DFT results

LaPt2Al2 (space group P4/nmm), (100) surface by r²SCAN => surface energy 1.26 J/m2
perovskite CaZrS3 (space group Pnma) by r²SCAN => formation energy -2.04 eV/atom